First-principles data

At the DFT (r2SCAN) level, asymmetric Σ75 boundary between bcc Mo grains with (3 -4 0) and (2 -11 10) boundary planes, misorientation 52.2°, with an interstitial H atom (ML-potential energy ranking 66 of 210 (1 = lowest energy), solute loading 0.67 atoms per nm²) shows a min. H-Mo interatomic distance, d_min of 1.92 Å, a Bader charge qB of the H impurity of -0.50 e and a V_Vor of solute H of 9.2 Å³.